Computed values

a-Se$_{0.652}$As$_{0.25}$Te$_{0.098}$ was studied in r2SCAN+D3 (remark: a learned potential made the glass), where its ΔE$_{form}$ equals 0.023 eV atom⁻¹.
amorphous silicon lanthanum oxynitride (Si$_{0.88}$La$_{0.12}$O$_{1.363}$N$_{0.385}$) was studied in r2SCAN meta-GGA (remark: a learned potential made the glass), where its ΔE$_{form}$ equals -2.520 eV atom⁻¹.